Simulation summary

## Mn3Pd20P6 (Fm-3m), (311) surface
r²SCAN results
work function: 4.6 eV

## MgZnGe2As4 (I-4)
r²SCAN results
r2SCAN electronic dielectric constant: 11.71